Computed values

With HSE06 on r²SCAN geometries, we obtain for an O atom (bonded to 2 In and 2 Ga; 3.60 Å from the defect) at interstitial H (charge -1; as H on metal; nearest metals Zn at 1.7 Å, In at 2.1 Å, Zn at 2.9 Å, Ga at 3.0 Å and In at 3.2 Å) in amorphous-phase InGaZnO4 (remark: such values missed their lab check; a learned potential made the glass; usually not the lowest form at this charge; includes a lasting rearrangement of the glass) a ¹⁷O C_Q of -2.73 MHz.